Computed values

* MnPtZn2 (Fm-3m), (111) surface: r²SCAN surface energy 1.43 J/m2
* CoNd2Sb4 (103) surface (P-4m2): r²SCAN+rVV10 surface energy 1.05 J/m2
* V2Hf3Ge3 (10-11) surface (P63/mcm): r²SCAN surface energy 2.14 J/m2
* Ga5Ta6 (21-30) surface (P63/mmc): r²SCAN surface energy 2.33 J/m2
* HgMgTe2 (100) surface (I-42d): r²SCAN surface energy 0.27 J/m2
* Mn6GeSi (P4/mmm), (113) surface: r²SCAN surface energy 1.77 J/m2
* Sc17CaB36 (01-12) surface (R-3m): r²SCAN surface energy 2.32 J/m2
* Cu2ErGe2 (112) surface (I4/mmm): r²SCAN surface energy 1.29 J/m2
* AlMg3Sm4 (10-14) surface (R-3m): r²SCAN surface energy 1.06 J/m2
* Nb12MnBi3O36 (120) surface (P1): r²SCAN (remark: perhaps lowered by a distortion) surface energy 0.95 J/m2
* CaIn2Se4 (R-3m), (0001) surface: r²SCAN+rVV10 surface energy 0.13 J/m2
* Hg8Cd7SbO16 (C2/m), (120) surface: r²SCAN surface energy 0.49 J/m2
* AlAgV (001) surface (P4/nmm): PBEsol surface energy 1.32 J/m2
* Rh4MgSc2Ge3 (102) surface (P-4m2): r²SCAN (remark: perhaps lowered by a distortion) surface energy 1.25 J/m2
* HgLi2SiSe4 (103) surface (I-42m): r²SCAN surface energy 0.37 J/m2
* Cd7Be8MgGe16P32 (102) surface (I-4): r²SCAN surface energy 0.87 J/m2
* In2ZnO4 (210) surface (P4122): r²SCAN surface energy 1.19 J/m2
* SnCa4N4 (001) surface (P-1): r²SCAN (remark: may be polar) surface energy 1.14 J/m2
* Hf4InN3 (0001) surface (P63/mmc): LDA surface energy 2.03 J/m2
* Mg3NiO4 (Pm-3m), (100) surface: r²SCAN surface energy 1.12 J/m2
* Cu2ZrCl6 (P1), (010) surface: r²SCAN+D4 surface energy 0.13 J/m2
* FeCo4Al3 (Im-3m), (321) surface: r²SCAN surface energy 2.66 J/m2
* CoMn3 (021) surface (Cmcm): r²SCAN surface energy 1.97 J/m2
* Cu2O (211) surface (Pn-3m): r²SCAN (remark: may be polar) surface energy 1.12 J/m2
* Y3N2 (001) surface (C2/m): r²SCAN+rVV10 surface energy 1.76 J/m2
* NaSr2Nb2O7 (I4/mmm), (101) surface: r²SCAN surface energy 0.99 J/m2
* BiCaO3 (010) surface (P21/c): r²SCAN+rVV10 surface energy 0.96 J/m2
* FeCdO3 (001) surface (Pnma): r²SCAN surface energy 0.88 J/m2
* Cs3TeF (110) surface (Pm-3m): r²SCAN+rVV10 (remark: may be polar) surface energy 0.68 J/m2
* AgZr2 (107) surface (I4/mmm): r²SCAN+rVV10 surface energy 1.85 J/m2
* In2Mg2Te5 (20-1) surface (C2): r²SCAN+rVV10 surface energy 0.48 J/m2
* NiIrSi (Pnma), (013) surface, no spin: r²SCAN surface energy 1.96 J/m2